Calculated properties

The (010) surface of AlSb3O6 [Cmc21] was studied in DFT-r2SCAN, where its E_vac − E_VBM equals 6.37 eV.